Computed values

[HSE06] Cu7In (Fm-3m, #225), manganese replacing copper (Mn_Cu) (next to 10 Cu and 2 In), 1 out of 28: electronic DOS in a window of about ±0.4 eV centered on the Fermi energy = 0.201 states/eV per atom, spin polarization near E_F = -8.28 %, total spin moment m_s of the cell = 4.592 μ_B, maximum spin magnetic moment on a single atom = 4.334 μ_B
[r2SCAN+rVV10] Ti2Mo3 (100) surface (C2/m, #12), 12.7 Å thick film: work function Φ = 3.6 eV
[HSEsol] Pb6Se5Te (10-10) surface (P-3m1, #164), 11.3 Å thick film: EA = 4.1 eV
[PBEsol] Bi3AsSe3 (P2_1/m, #11), tellurium replacing selenium (Te_Se) (site 1 of 3), 1 out of 12 (remark: doubtful: the cells may differ in a second way, such as a distortion that only some of them made, so their differences needn't come from the stated change): substitutional energy = 0.2 eV
[HSEsol] A15 V3Sb: electronic DOS in a window of about ±0.4 eV centered on the Fermi energy = 0.351 states/eV per atom
[r2SCAN] Mg5Rh6Cu (C2/m, #12), gold replacing rhodium (Au_Rh) (next to 2 Cu, 6 Mg and 6 Rh), 1 out of 12: substitutional energy = -0.7 eV
[HSE06] orthorhombic InS (Pnnm), Rh substituting for In, 25% Rh: calculated HOMO-LUMO energy gap ΔE_HL = 0.000 eV
[PBEsol] epsilon-Fe2N-type tungsten hemicarbide, antimony replacing tungsten (Sb_W), 1 out of 18: substitutional energy = 4.0 eV
[optB88-vdW] Sn2PtS6 (C2/m, #12): m_e* = 0.46 m_e
[rev-vdW-DF2] Sb7PS12 (Pm, #6): heat of formation = -0.3 eV atom⁻¹
[HSE06] double perovskite Ba2CdWO6: calculated widest DOS gap near the Fermi level E_F = 4.638 eV, calculated HOMO-LUMO energy gap ΔE_HL = 4.638 eV
[r2SCAN] ordered Sn0.5Ge0.25Si0.25 (P2_1/m, #11): cell volume per atom = 28 Å³ per atom
[r2SCAN] Sr3Fe2SnO9 (P-3, #147), neutral missing strontium atom (V_Sr) (site 2 of 2), 45-atom simulation cell (remark: doubtful): spin polarization near E_F = 34.02 %
[r2SCAN] YbGa (110) surface (Pm-3m, #221), 12.4 Å thick film (remark: doubtful: two programs disagree under PBEsol): surface energy σ = 0.9 J/m^2
[BEEF-vdW] Mg4AgGa5 (P4/mmm) (remark: doubtful: it includes the strain energy of another functional's geometry): heat of formation = -0.1 eV atom⁻¹
[PBEsol] Mg2Pt5P2 (P4/mmm, #123): C33 = 289.1 GPa, C44 = 66.42 GPa, Poisson's ratio (Hill) = 0.357, v_L (polycrystal) = 4.432 km/s, speed of sound (shear waves, polycrystal) = 2.087 km/s, Debye temperature from elastic constants = 282.1 K
[PET-MAD-S 1.6 (machine-learned potential)] Sn3PbSSe2Te (I4/mmm, #139): cell volume per atom = 29 Å³ per atom
[HSE06] MgPb3S3Se (R3m, #160), neutral magnesium-on-lead antisite (Mg_Pb) (site 1 of 3), pure-element reservoirs, 32-atom supercell (remark: doubtful: it includes the strain energy of another functional's geometry): formation enthalpy = -1.5 eV
[HSE06] Pd7AlGe2 (100) surface (I4/mmm, #139), 8.0 Å thick film (remark: doubtful: it includes the strain energy of another functional's geometry): surface energy σ = 1.2 J/m^2
[HSE06] Zn3STe2 (Cc): average distance from Te to its 4 nearest neighbors = 2.650 Å
[PET-OMat-S (machine-learned potential)] PdNi4 (101) surface (I4/mmm, #139), 10.1 Å thick film: surface energy σ = 2.1 J/m^2
[LDA] ditantalum silicide (I4/mcm, #140), gold replacing silicon (Au_Si), 1 out of 8 (remark: doubtful: it includes the strain energy of another functional's geometry): substitutional energy = 2.0 eV
[AM05] In5Al3As4Sb4 (R3m): calculated HOMO-LUMO energy gap ΔE_HL = 0.000 eV
[PBEsol] CdZn2Te3 (Imm2, #44): speed of sound (shear waves, polycrystal) = 1.860 km/s, Debye temperature from elastic constants = 199.8 K
[SevenNet-0 (machine-learned potential)] KReF6 (Fm-3m, #225): heat of formation = -2.4 eV atom⁻¹
[LDA] 1T-TaS2 (P-3m1), V substituting for Ta, 1 in 9: electronic DOS in a window of about ±0.4 eV centered on the Fermi energy = 0.462 states/eV per atom, spin polarization near E_F = 0.04 %, total spin moment m_s of the cell = 1.429 μ_B, maximum spin magnetic moment on a single atom = 1.133 μ_B
[rVV10] CrCoGe (P6_3/mmc, #194), silicon replacing germanium (Si_Ge), 1 out of 12 (remark: doubtful: it includes the strain energy of another functional's geometry): substitutional energy = -0.7 eV
[PET-MAD-S 1.6+D3(BJ) (machine-learned potential)] Sn2Mo2S5Se3 (Cm, #8) (remark: without LO-TO splitting): highest Γ-point phonon frequency = 412 1/cm
[HSE06] Sn2SiN4 (Imma, #74): hole effective mass (harmonic mean over directions) = 0.906 m_e, Si3N4–Sn3N4 mixing energy (Fd-3m endmembers as reference) = 135.4 meV atom⁻¹
[TASK] ordered In0.5Al0.5Se (001) surface (C2/c, #15), 7.4 Å thick film: EA = 2.7 eV
[HSE06] Ag4Cu5, (001) film, approx. thickness: 12 Å, orientation: {531} (parent cubic basis), substitution: Al for outermost Ag: calculated band gap = 0.0 eV
[MS-B86bl] TaCr2 (Fd-3m), Mo substituting for Ta, 1 in 8: substitutional energy = 0.7 eV